Simulation summary

[HSE06 + SOC] Sr2Cu2S3 (C2/m): intrinsic S(900 K) along the σ_max axis = -64 μV K⁻¹, thermopower S at 900 K (undoped, direction of third-highest electrical conductivity) = -109 μV K⁻¹
[r²SCAN + SOC] aluminium monoxycarbide (R3̄m, #166) (remark: The undoped crystal's own electrons and holes change the coefficient by 10 μV/K or more up to 10¹⁸ per cm³ at 900 K, and the second set's often at heavier doping and lower temperature too. Those values hang on the gap, and on giving electrons and holes the same relaxation time. r2SCAN usually makes a gap too narrow. HSE06 gives these bands a gap of 1.76 eV): 600 K thermoelectric power (TEP) without doping = -519 μV K⁻¹
[r²SCAN + SOC] 2H-LiNbS₂ (remark: The undoped crystal's own electrons and holes change the coefficient by 10 μV/K or more up to 10¹⁸ per cm³ at 900 K, and the second set's often at heavier doping and lower temperature too. Those values hang on the gap, and on giving electrons and holes the same relaxation time. r2SCAN usually makes a gap too narrow. HSE06 gives these bands a gap of 1.14 eV): 600 K thermoelectric power (TEP) without doping = -19 μV K⁻¹, 900 K thermoelectric power (TEP) without doping = -6 μV K⁻¹
[r²SCAN + SOC] La₂Ti₂O₅Se₂ (C2/m, #12) (remark: The undoped crystal's own electrons and holes change the coefficient by 10 μV/K or more up to 10¹⁸ per cm³ at 900 K, and the second set's often at heavier doping and lower temperature too. Those values hang on the gap, and on giving electrons and holes the same relaxation time. r2SCAN usually makes a gap too narrow. HSE06 gives these bands a gap of 1.50 eV): thermopower S at 900 K (undoped, direction of third-highest electrical conductivity) = 136 μV K⁻¹
[r²SCAN + SOC] bowieite (dirhodium trisulfide) (remark: The undoped crystal's own electrons and holes change the coefficient by 10 μV/K or more up to 10¹⁹ per cm³ at 600 K and up to 10²⁰ at 900 K, and the second set's often at heavier doping and lower temperature too. Those values hang on the gap, and on giving electrons and holes the same relaxation time. r2SCAN usually makes a gap too narrow): 900 K thermoelectric power (TEP) without doping = 22 μV K⁻¹
[HSE06 + SOC] ZnInON (Pmc2₁, #26): 600 K thermoelectric power (TEP) without doping = -659 μV K⁻¹, 900 K thermoelectric power (TEP) without doping = -437 μV K⁻¹
[HSE06 + SOC] Cu₂ZrSeS₂ (C2/m, #12): intrinsic S(900 K) along the σ_max axis = -72 μV K⁻¹, thermopower S at 600 K (undoped, direction of second-highest electrical conductivity) = 300 μV K⁻¹, thermopower S at 900 K (undoped, direction of third-highest electrical conductivity) = 56 μV K⁻¹
[r²SCAN + SOC] copper tantalum oxide Cu₃Ta₇O₁₉ (P6₃/m, #176) (remark: The undoped crystal's own electrons and holes change the coefficient by 10 μV/K or more up to 10¹⁸ per cm³ at 900 K, and the second set's often at heavier doping and lower temperature too. Those values hang on the gap, and on giving electrons and holes the same relaxation time. r2SCAN usually makes a gap too narrow. In the DFT code and without spin-orbit coupling, HSE06 gives these bands a gap of 2.45 eV): intrinsic a-axis thermopower at 600 K = -603 μV K⁻¹, intrinsic Scc(600 K) = -1221 μV K⁻¹, intrinsic Scc(900 K) = -850 μV K⁻¹
[HSE06 + SOC] Bi₂GeS₄ (R3̄m, #166): 900 K thermoelectric power (TEP) without doping = -24 μV K⁻¹
[HSE06 + SOC] Bi₃Te₂S (P3̄m1, #164): 300 K thermoelectric power (TEP) without doping = 69 μV K⁻¹, 600 K thermoelectric power (TEP) without doping = 23 μV K⁻¹, 900 K thermoelectric power (TEP) without doping = 1 μV K⁻¹
[HSE06 + SOC] scandium rhodium silicide ScRhSi₂ (Pnma, #62): 300 K thermoelectric power (TEP) without doping = 2 μV K⁻¹, 600 K thermoelectric power (TEP) without doping = 4 μV K⁻¹, 900 K thermoelectric power (TEP) without doping = 7 μV K⁻¹
[r²SCAN + SOC] cesium neodymium telluride CsNdTe₂ (R3̄m, #166): intrinsic a-axis thermopower at 600 K = 29 μV K⁻¹
[HSE06 + SOC] copper molybdenum oxide Cu₄Mo₅O₁₇ (P1̄, #2) (remark: The electrons are so heavy that they may hop rather than move in bands, which the calculation assumes): thermopower S at 900 K (undoped, direction of third-highest electrical conductivity) = 286 μV K⁻¹
[r²SCAN + SOC] barium silver bismuth telluride BaAgBiTe₃ (P2₁/m, #11) (remark: The undoped crystal's own electrons and holes change the coefficient by 10 μV/K or more up to 10¹⁸ per cm³ at 300 K, up to 10¹⁹ at 600 K and up to 10²⁰ at 900 K, and the second set's often at heavier doping and lower temperature too. Those values, of which some even have their sign reversed, hang on the gap, and on giving electrons and holes the same relaxation time. r2SCAN usually makes a gap too narrow. HSE06 gives these bands a gap of 0.54 eV): thermopower S at 600 K (undoped, direction of third-highest electrical conductivity) = -14 μV K⁻¹
[r²SCAN + SOC] potassium gold tin sulfide K₂Au₂SnS₄ (P1̄, #2): 900 K thermoelectric power (TEP) without doping = -708 μV K⁻¹
[HSE06 + SOC] Bi₆GeTe₁₀ (R3̄m, #166): intrinsic Scc(300 K) = 208 μV K⁻¹, intrinsic Scc(600 K) = 278 μV K⁻¹